Computed values

Compound & Symmetry & Theory & Strongest infrared line [cm-1] & Strongest infrared line's intensity [km/mol] & Total infrared intensity [km/mol] & Highest polar longitudinal frequency [cm-1] \\
\hline
SrCo3(CO3)4 & R3 & r2SCAN+U and HSE06 & 1392 & 8661 & 16236 & 1609 \\
KZnB3O6 & #2 & r2SCAN meta-GGA & 1230 & 1698 & 8205 & 1531 \\
Sr4Nb2O9 & #176 & r2SCAN meta-GGA & 644 & 4752 & 12252 & 789 \\
Er2Cu(SO4)2(TeO3)2 & #2 & r2SCAN and HSE06 & 1187 & 2358 & 14463 & 1252 \\
C24H20BCs (cesium tetraphenylborate) & #121 & r2SCAN+rVV10 and r2SCAN & 756 & 280 & 1818 & 3163 \\
MnGeO3 (manganese metagermanate) & #15 & r2SCAN+U and HSE06 & 732 & 553 & 2993 & 869 \\
MgMnZrS4 & #74 & r2SCAN+U and PBEsol+U & 171 & 1263 & 4461 & 390 \\
nickel orthosilicate spinel & - & PBEsol+U & 786 & 3189 & 4917 & 920 \\
NaVSi2O6 & #15 & r2SCAN+U and HSE06 & 1001 & 1503 & 8468 & 1165 \\
CaWO4 (calcium tungstate) & #88 & r2SCAN meta-GGA & 793 & 1838 & 4110 & 903 \\
KGdP4O12 & C2/c & r2SCAN and HSE06 & 986 & 2083 & 13091 & 1352 \\
Rb2MnS2 & Ibam & r2SCAN+rVV10 and HSE06 & 255 & 356 & 903 & 319 \\
EuBi2O4Cl & #123 & r2SCAN and HSE06 & 289 & 4055 & 6484 & 537 \\
Ba2Zn2O2TeSe & #156 & r2SCAN meta-GGA & 279 & 1601 & 3464 & 586 \\
Na4UO5 & #87 & r2SCAN meta-GGA & 544 & 2492 & 5529 & 688 \\
Ca3Al2Si3O12 & Ia-3d & r2SCAN meta-GGA & 438 & 4489 & 15043 & 1001 \\
Ba2Sr2Bi2S & #139 & r2SCAN+rVV10 and r2SCAN & 327 & 688 & 1905 & 338 \\
BaCoO2 & #152 & r2SCAN+U and HSE06 & 504 & 833 & 2560 & 630 \\
AgZrO(AsO4) & #15 & r2SCAN meta-GGA & 425 & 1394 & 7918 & 899 \\
BaEr2Si3O10 & #11 & r2SCAN meta-GGA & 904 & 1801 & 12014 & 1089 \\
Ca2MgSi2O7 (dicalcium magnesium disilicate) & #113 & r2SCAN meta-GGA & 940 & 1289 & 7095 & 1095 \\
In2SiTe & I-42d & r2SCAN+rVV10 and r2SCAN & 135 & 153 & 700 & 367 \\
InAl2As3 & #9 & r2SCAN+rVV10 and r2SCAN & 354 & 465 & 1821 & 384 \\
Y2Te3 (yttrium(III) telluride) & #70 & r2SCAN+rVV10 and r2SCAN & 134 & 393 & 1561 & 202 \\
BiGaTeO6 & #149 & r2SCAN meta-GGA & 499 & 1987 & 8516 & 724 \\
CuCo4GaS8 & F-43m & r2SCAN meta-GGA & 335 & 465 & 751 & 400 \\
SrHfO3 (strontium hafnate) & #62 & r2SCAN meta-GGA & 523 & 628 & 5507 & 706 \\
Cs2CoSe2 & Ibam & r2SCAN+rVV10 and HSE06 & 210 & 255 & 521 & 246 \\
Ta2Rh2GaSb & #122 & r2SCAN meta-GGA & 227 & 800 & 2435 & 268 \\
In2TiO5 (indium titanate) & #63 & r2SCAN meta-GGA & 389 & 1455 & 8743 & 822 \\
ScIn(PO4)2 & #119 & r2SCAN meta-GGA & 974 & 4181 & 10280 & 1193 \\
RbSm2CuSe4 & Cmcm & r2SCAN+rVV10 and r2SCAN & 167 & 435 & 1761 & 216 \\